Compound & Symmetry & Case & Method & Remark & Result & measured \\
\hline
Ta$_{3}$VS$_{10}$ & Amm2 & - & r2SCAN & doubtful & hole effective mass m$_{h}$* harmonically averaged over directions 0.779 m_0 & - \\
CdCl$_{2}$ & P4$_{2}$/mnm & - & WC & doubtful & hole effective mass m$_{h}$* harmonically averaged over directions 1.606 m_0 & - \\
rhodochrosite (MnCO3) & - & (10-10) in-plane biaxial strain of -1.5%, no out-of-plane cell relaxation & r2SCAN & doubtful & hole effective mass m$_{h}$* harmonically averaged over directions 3.603 m_0 & - \\
Ba$_{2}$InSbSe$_{5}$ & Cmc2$_{1}$ & - & LDA & - & hole effective mass m$_{h}$* harmonically averaged over directions 0.529 m_0 & - \\
1T-HfS$_{2}$ & - & - & LDA & - & hole effective mass m$_{h}$* harmonically averaged over directions 0.536 m_0 & - \\
TaNbV$_{2}$O$_{10}$ & Pm & - & PBE & doubtful & hole effective mass m$_{h}$* harmonically averaged over directions 3.839 m_0 & - \\
HfSnSe$_{4}$ & P-3m1 & (0001) in-plane biaxial strain of -1.6% & optB88-vdW & doubtful: the gap is so narrow that the bands may be inverted & hole effective mass m$_{h}$* harmonically averaged over directions 0.268 m_0 & - \\
HfSn$_{4}$S$_{8}$Se$_{2}$ & P3m1 & - & PBE+D3(BJ) & - & hole effective mass m$_{h}$* harmonically averaged over directions 0.552 m_0 & - \\
MgCdZnO$_{3}$ & P2$_{1}$ & (001) in-plane biaxial strain of +1.5% & PBEsol & doubtful: it relaxed to a cell whose proportions differ from the given one's by over 8% & hole effective mass m$_{h}$* harmonically averaged over directions 0.650 m_0; total energy per atom referenced to zero strain 1.972 meV/atom; mean biaxial stress (tension positive) 1.493 GPa & - \\
LaKO2 & P63/mmc & - & SCAN & doubtful & hole effective mass m$_{h}$* harmonically averaged over directions 1.471 m_0 & - \\
spinel Ni$_{2}$GeO$_{4}$ & - & - & r2SCAN & - & hole effective mass m$_{h}$* harmonically averaged over directions 1.523 m_0; largest local magnetic moment (spin contribution) 1.653 μB & ordered moment = 2.2 μB (spinel, for Ni, neutron diffraction) \\
geikielite (MgTiO$_{3}$) & R-3 & under uniaxial strain of -3% in the [11-20] direction & PBEsol & doubtful & hole effective mass m$_{h}$* harmonically averaged over directions 1.691 m_0 & - \\
La$_{2}$ScAlO$_{6}$ & I4/m & in the Lu$_{2}$ScAlO$_{6}$ lattice & r2SCAN & - & hole effective mass m$_{h}$* harmonically averaged over directions 0.977 m_0 & - \\
ordered Ge$_{1.5}$Sn$_{1.5}$N$_{4}$ & R3 & - & PBE & doubtful & hole effective mass m$_{h}$* harmonically averaged over directions 1.687 m_0 & - \\
Sc2GaAlO6 & Cm & - & PBEsol & doubtful & hole effective mass m$_{h}$* harmonically averaged over directions 1.799 m_0 & - \\
Cu$_{2}$GaAlSe$_{4}$ & I-4 & under uniaxial strain of -1.5% in the [100] direction & PBEsol & - & hole effective mass m$_{h}$* harmonically averaged over directions 0.201 m_0; total energy per atom referenced to zero strain 0.793 meV/atom; uniaxial tensile stress (negative in compression) -0.761 GPa & - \\
CaGa$_{2}$Si$_{2}$O$_{8}$ & P-3c1 & - & PBE & - & hole effective mass m$_{h}$* harmonically averaged over directions 2.843 m_0 & - \\
ordered Cd$_{0.2}$Zn$_{0.8}$Se & I-4m2 & +2.4% (001) biaxial strain, out-of-plane dimension fixed & PBE & - & hole effective mass m$_{h}$* harmonically averaged over directions 0.187 m_0; total energy per atom referenced to zero strain 9.127 meV/atom; mean biaxial stress (tension positive) 2.531 GPa & - \\
ordered InSe$_{0.5}$S$_{0.5}$ & P-3m1 & (0001) in-plane biaxial strain of +1% & PBEsol+D3(BJ) & - & hole effective mass m$_{h}$* harmonically averaged over directions 0.129 m_0; total energy per atom referenced to zero strain 1.644 meV/atom; mean biaxial stress (tension positive) 0.798 GPa & - \\
Pb3ZrTi2O9 & Pmm2 & - & GLLB-SC & doubtful & hole effective mass m$_{h}$* harmonically averaged over directions 0.617 m_0 & - \\
YAlSi$_{2}$O$_{7}$ & C2 & - & PBEsol & doubtful & hole effective mass m$_{h}$* harmonically averaged over directions 2.529 m_0 & - \\
LaAlO3 & Imma & - & PBEsol & doubtful & hole effective mass m$_{h}$* harmonically averaged over directions 1.536 m_0 & - \\
HfSn$_{2}$SiO$_{8}$ & P3m1 & - & AM05 & - & hole effective mass m$_{h}$* harmonically averaged over directions 3.220 m_0 & - \\
zinc-blende CdS & - & - & PBE & - & hole effective mass m$_{h}$* harmonically averaged over directions 0.282 m_0 & CdS (wurtzite, zincblende): hole mass = 0.8 m_e (300 K) \\